Task: estimate the BEEF-vdW on rescaled rev-vdW-DF2 geometries result for O in place of one Si atom in the top plane of the Si/Ti-terminated C54-TiSi2(131) surface (axis convention a < b < c, O relaxes away from the substitutional site) (remark: the same calculation in rev-vdW-DF2 missed its lab check on pure metals).
Answer: ΔE for host + H2O(g) → host with O replacing one Si + H2(g) + Si(s) -1.32 eV and energy of the impurity at this site relative to the same kind of site 4.6 Å deep (negative means more stable here) -3.30 eV

Q: What does rev-vdW-DF2 give for substitutional Si on the Ta site 3.7 Å below the N-terminated ε-TaN(10-11) surface (remark: this method missed its lab check on pure metals; metastable, as a structure with a displaced host atom lies lower)?
A: The substitutional formation energy E_form (Si supplied by solid silicon, Ta removed to solid tantalum) is 4.58 eV.

Task: estimate the BEEF-vdW on rescaled rev-vdW-DF2 geometries result for stepped Rh(211) with one Rh atom at a depth of 2.2 Å replaced by Cl (Cl relaxes off the site) (remark: the same calculation in rev-vdW-DF2 missed its lab check on pure metals; metastable, as the impurity lies over 1 eV lower away from the site).
Answer: formation energy of substitutional Cl on the Rh site relative to HCl(g) − 1/2 H2(g) and Rh(s) 3.04 eV and energy of the impurity at this site relative to the same kind of site 4.5 Å deep (negative means more stable here) -0.49 eV

Q: What does rev-vdW-DF2 give for a single Zn-for-Ir substitution 4.4 Å under the mixed Al–Ir termination of IrAl(110) (remark: this method missed its lab check on pure metals)?
A: The substitutional formation energy E_form (Zn supplied by solid zinc, Ir removed to solid iridium) is 1.98 eV.

Q: What does r²SCAN+rVV10 on rescaled rev-vdW-DF2 geometries give for one phosphorus atom incorporated on the platinum sublattice of PtSi at 4.0 Å below the silicon-terminated (011) face (indexed with b < a < c) (remark: the same calculation in rev-vdW-DF2 missed its lab check on pure metals)?
A: The E_subst for P replacing Pt, with μ(P) = E(PH3, gas) − (3/2)E(H2, gas) and μ(Pt) = E(solid Pt) per atom is 2.72 eV.

Q: What does rev-vdW-DF2 give for Al in place of one Co atom 4.1 Å below the Al/Co-terminated CoAl(110) surface (remark: this method missed its lab check on pure metals)?
A: The Al_Co defect formation energy (μ_Al from solid Al, μ_Co from ferromagnetic bulk Co) is 1.78 eV.

Q: What does RPBE on rescaled rev-vdW-DF2 geometries give for Ti in place of one W atom 4.4 Å below the W(110) surface (remark: the same calculation in rev-vdW-DF2 missed its lab check on pure metals)?
A: The substitutional formation energy E_form (Ti supplied by solid titanium, W removed to solid tungsten) is -0.79 eV.

Q: What does rev-vdW-DF2 give for Ga in place of one Mo atom in the top plane of the stepped Mo(321) surface (remark: this method missed its lab check on pure metals)?
A: The E_subst for Ga replacing Mo, with μ(Ga) = E(GaH3, gas) − (3/2)E(H2, gas) and μ(Mo) = E(solid Mo) per atom is -3.09 eV and the energy of the impurity at this site relative to the same kind of site 4.0 Å deep (negative means more stable here) is -1.57 eV.

Task: estimate the BEEF-vdW on rescaled rev-vdW-DF2 geometries result for Pt in place of one Si atom in the top plane of the Si-terminated tetragonal WSi2(112) surface (remark: the same calculation in rev-vdW-DF2 missed its lab check on pure metals; metastable, as the impurity lies lower away from the site).
Answer: substitutional formation energy E_form (Pt supplied by solid platinum, Si removed to solid silicon) 0.17 eV and energy of the impurity at this site relative to the same kind of site 4.4 Å deep (negative means more stable here) -1.83 eV

Task: estimate the rev-vdW-DF2 result for one nickel atom incorporated on the silicon sublattice of ScSi at 0.4 Å below the scandium-terminated (010) face (axes c < a < b) (remark: this method missed its lab check on pure metals).
Answer: energy change on replacing one Si with Ni (solid Si and ferromagnetic solid Ni reservoirs) 0.67 eV

Q: What does RPBE on rescaled rev-vdW-DF2 geometries give for F in place of one Pd atom 4.5 Å below the Pd(111) surface (remark: the same calculation in rev-vdW-DF2 missed its lab check on pure metals)?
A: The formation energy of substitutional F on the Pd site relative to HF(g) − 1/2 H2(g) and Pd(s) is 2.88 eV.

Task: estimate the PBEsol on r²SCAN geometries result for Mo-for-Ru substitution in amorphous Ru70Ta30 (averaged over the different sites) (remark: not checked against measurements; a learned potential made the glass).
Answer: substitutional formation energy referenced to bulk Mo and bulk Ru 0.30 eV